| compound | case | method | remark | result |
|---|---|---|---|---|
| clean p(2×2) Si(100) with tilted (buckled) surface dimers and adsorbed SiF2 | undissociated, 0.85 molecules/nm² | r²SCAN+rVV10 | this method missed its lab check | binding energy to the surface (negative if bound) -2.46 eV |
| AsH3 on fluorinated α-Al2O3(0001) with 15.3 bridging F/nm² | undissociated, 0.73 molecules/nm² | rev-vdW-DF2//r²SCAN+rVV10 | not checked against measurements | binding energy to the surface (negative if bound) -0.14 eV |
| adsorbed GeH4 on hydroxylated bixbyite-type Y2O3(111), 3.1 bridging OH/nm² | undissociated, 0.52 molecules/nm² | r²SCAN+rVV10 | not checked against measurements | binding energy to the surface (negative if bound) -0.41 eV |
| GaMe3 adsorbed on bare C54-TiSi2(001) | undissociated, 0.64 molecules/nm² | r²SCAN+rVV10 | not checked against measurements; the thin slab distorts; the surface is metastable, as it has a lower form; at best metastable, as a reacted form is lower in r2SCAN+rVV10 | binding energy to the surface (negative if bound) -1.55 eV |
| Ir(C2H4)2(acac)(ads) on Ir(111) | acac: acetylacetonate | RPBE//rev-vdW-DF2 | the same calculation in rev-vdW-DF2 missed its lab check | ΔE_ads (negative for stable adsorption) 0.33 eV; energy of formation from Ir(s), CH4(g), H2O(g) and H2(g) 12.00 eV |
| SiMe3(OMe) adsorbed on amorphous SiO2 with 4.1 Si-CH3 per nm² | undissociated, 0.69 molecules/nm² | rev-vdW-DF2//r²SCAN+rVV10 | not checked against measurements; one small patch, and a learned potential made the glass | binding energy to the surface (negative if bound) -0.51 eV |
| AlH3 adsorbed on Al/Rh-terminated RhAl(110) | - | r²SCAN+rVV10//rev-vdW-DF2 | the same calculation in rev-vdW-DF2 missed its lab check | ΔE_ads (negative for stable adsorption) -3.72 eV; formation energy relative to Al(s) and H2(g) -2.17 eV |
| pyridine adsorbed on bare monoclinic HfO2(-111) | undissociated, 0.76 molecules/nm² | RPA@PBEsol//r²SCAN+rVV10 | not checked against measurements | binding energy to the surface (negative if bound) -1.38 eV |
| WF6 adsorbed on bare W(110) | coverage 0.88 per nm², intact | RPA@PBEsol//r²SCAN+rVV10 | not checked against measurements; the RPA's k-mesh may be too coarse; at best metastable, as a reacted form is lower in r2SCAN+rVV10 | binding energy to the surface (negative if bound) -1.66 eV |
| CH3CH(CH3)CH(CH3)CH3 adsorbed on Ru(10-11) | - | rev-vdW-DF2 | this method missed its lab check | ΔE_ads (negative for stable adsorption) -0.77 eV; E_form using CH4 gas and H2 gas as references 2.40 eV |
| atomic Br adsorbed on bare cubic TaN(100), distorted | surface coverage 0.65 /nm² | RPBE | the same calculation in r2SCAN+rVV10 missed its lab check; the thin slab distorts; the surface is metastable, as it has a lower form | binding energy to the surface (negative if bound) -3.41 eV; adsorption energy per half Br2 molecule consumed, free Br2 as reference -2.29 eV |
| Ni(EtCp)2 adsorbed on Ni(111) | - | r²SCAN+rVV10//rev-vdW-DF2 | the same calculation in rev-vdW-DF2 missed its lab check | ΔE_ads (negative for stable adsorption) -1.93 eV; formation energy (reference species: Ni(s), CH4(g), H2(g)) 14.69 eV |